- La2Ni2In in P4/mbm, +3.6% biaxial strain in the (100) plane, other dimensions held: MACE-MPA-0 (machine-learned potential) E_strain 21.76 meV per atom, mean biaxial stress (tension positive) 3.994 GPa
- Sr4In2Zn6Sn3Ge5 in Fmm2, -1.5% biaxial strain in the (001) plane: r²SCAN+rVV10 E_strain 4.133 meV per atom, mean biaxial stress (tension positive) -2.013 GPa
- SnCd5Se3TeS2 in Cm, +3% shear strain between [010] and [100]: MACE-MPA-0 (machine-learned potential) E_strain 1.307 meV per atom, shear stress 0.556 GPa
- CoNi3 in P-6m2, +1% (0001) biaxial strain: CHGNet 0.3.0 (machine-learned potential) E_strain 2.168 meV per atom, mean biaxial stress (tension positive) 3.094 GPa